crystal & functional & lattice parameter along the a axis [Å] & lab value \\
\hline
zincblende BeTe & MS2 & 5.623 & a = 5.59 Å (zincblende) \\